Computed values

Within SevenNet-0+D3(BJ) (machine-learned potential), LaO4ScSr (space group I4mm) is found to have an atomic volume of 14.6 Å³ per atom.

Within DFT-r2SCAN, PtW3 (space group Pm-3m) is found to have an atomic volume of 15.5 Å³ per atom.